Simulation summary

formula; system; method; remark; energy of the crystal that it was cut from relative to the bulk monoclinic (P21/c) phase [meV per cation]
a free-standing (010) film of 6 cation layers cut from non-polar orthorhombic (Pbcn) HfO2; indexed on a 4.9 × 5.7 × 5.2 Å cell, with 2 H2O taken up on each face per 25 Å² cell; HSE06 on r2SCAN+rVV10 geometries; not checked against measurements; 65.5